Simulation summary

| Crystal | Space group | Functional | Result |
|---|---|---|---|
| Bi2CoIrSe2 | P2_1, no. 4 | r²SCAN+rVV10 | density 11.43 g/cm³; energy above competing phases 49 meV/atom; cohesive energy 4.09 eV/atom |
| MnInCr4Se8 | F-43m, no. 216 | r²SCAN | density 5.32 g/cm³; energy above competing phases 13 meV/atom; cohesive energy 3.67 eV/atom; states at Fermi level 0.39 per eV per atom |